First-principles data

When one triplet O2 molecule in a-TiO2 (at one cell's bottleneck, in a ring of 5 Ti and 5 O atoms, centred 1.63 Å from the nearest atom of the undisturbed glass, closest contact O to O 2.26 Å, at the transition state) is calculated with r²SCAN+rVV10 (remark: a learned potential made the glass; bonds of the glass change; the search can miss sites where the gas takes an electron or reacts), the molecular Bader charge is -0.18 e, the spin moment on the molecule normalized to the free-molecule value is 0.89, the molecular bond distance d_mol is 1.256 angstrom, the maximum atomic displacement of the glass is 0.77 angstrom and the strain energy of the glass network is 1.31 eV.